Simulation summary

MS-B86bl gives a (11-20) slab of Ni₂Ga₂Al (about 8 Å thick, orientation given in the ordered crystal's axes, with tin in place of the outermost aluminum) an electron work function of 4.55 eV.
hybrid DFT (HSE06) gives CaRh₂GaGe(100) surface (space group I4mm) (film thickness 8.3 Å) an electron work function of 4.08 eV.